Computed values

[transition-state theory on rev-vdW-DF2//r²SCAN+rVV10] amorphous SiO2 with 4.1 OH/nm², reaction O-[C4H12NSi]* + AlMe3 → O-AlMe2* + [C4H12NSi]Me (AlMe3 = trimethylaluminium) at a full inhibitor layer of bis(dimethylamino)dimethylsilane (bound by SiMe2(NMe2)2 + H* → SiC4H12N* + C2H7N; 2.1 per nm²), less one molecule per cell,, in-plane cell area 1.45 nm², pressure of the gas 10 Pa (remark: not checked against measurements; one patch of a glass that a learned potential made; the reference layer relaxed to a lower form; the slab has a lower form; with estimated vibrations): log10 of the first-order rate constant for reaction of the adsorbed species, in s⁻¹, at 250 °C = -6.8